According to PBE, the (11-20) surface of PtCuSn2 in P-3m1 (8.2 Å film) has a workfunction of 4.34 eV.

At the PBE level, the (112̄0) face of trigonal CoCuSbAs in P3m1, no. 156 (3.8 Å slab) shows a workfunction of 4.30 eV.

According to PBE, the (100) face of orthorhombic TaNbAsP in Imm2, no. 44 (6.7 Å slab) has a workfunction of 4.64 eV.

At the r2SCAN level, the (010) face of orthorhombic CoNiGeSi in Pmc2₁, no. 26 (5.9 Å slab) shows a workfunction of 4.29 eV.

According to PBE, the (100) face of tetragonal MnFeNi₂ in I4̄m2, no. 119 (5.3 Å slab) has a workfunction of 4.44 eV.

At the PBEsol level, the (100) face of tetragonal TaWMo in I4mm, no. 107 (6.4 Å slab) shows a workfunction of 4.35 eV.

At the r2SCAN+rVV10 level, the (110) face of orthorhombic IrNiGeSi in Pmm2, no. 25 (6.8 Å slab) shows a workfunction of 4.79 eV.

According to PBEsol, the (100) surface of HfZrSi2 in Pmn21 (5.6 Å film) has a workfunction of 3.84 eV.

At the r2SCAN level, the (110) surface of PbGe in F-43m (6.8 Å film) shows a workfunction of 4.74 eV.

According to LDA, the (010) face of orthorhombic CoNiSi₂ in Pmn2₁, no. 31 (5.2 Å slab) has a workfunction of 5.02 eV.

At the r2SCAN level, the (100) face of monoclinic Hf₄PtCd in C2/m, no. 12 (22.6 Å slab) shows a workfunction of 4.19 eV.

At the PBEsol level, the (100) face of orthorhombic ZrPtSi₂ in Pmn2₁, no. 31 (6.1 Å slab) shows a workfunction of 4.35 eV.

At the PBEsol level, the (100) face of orthorhombic NiGe (8.0 Å slab) shows a workfunction of 4.71 eV.

According to PBE, the (100) face of orthorhombic Ti₂CoNiSi₂ in Pmn2₁, no. 31 (5.5 Å slab) has a workfunction of 4.48 eV.

According to PBEsol, the (010) surface of TiMoCo2Si2 in Pmc21 (20.6 Å film) has a workfunction of 4.07 eV.

At the r2SCAN level, the (111) face of L12 TiNi₃ (8.2 Å slab) shows a workfunction of 4.96 eV.